DFT results

- IrCu$_{3}$ (I4/mmm), in the NiCu$_{3}$ lattice: DFT-PBEsol resistivity times mean free path, ρλ (in the basal plane) 10.51 10⁻¹⁶ Ω m², resistivity times mean free path, ρλ (along c) 20.69 10⁻¹⁶ Ω m²